DFT results

r2SCAN run on Bi₃ScIr₄O₁₄ (R3̄m) (remark: the magnetic order is undecided) finished: net magnetic moment = 0.0 μB/atom
r2SCAN run on SrIn2RuO6 (P21/c) finished: formation energy = -1.9 eV/atom